Computed values

## yttrium aluminum gallium carbide Y6AlGaC2 (No. 225), 1 + 1 superlattice
optB88-vdW results
heat of formation: -0.55 eV atom⁻¹

## LuAuSn intermetallic (No. 186)
rev-vdW-DF2 results
electronic DOS in a window of about ±0.4 eV centered on the Fermi energy: 0.176 states/eV per atom

## HfSe2, sheet, two layers, parallel, Se over a deeper Se
HSE06+D3(BJ)-ATM results
electron affinity (EA): 4.90 eV

## In2GaAlP4 (Pmm2)
GFN1-xTB (tight binding) results
average volume per atom: 23.8 Å³ per atom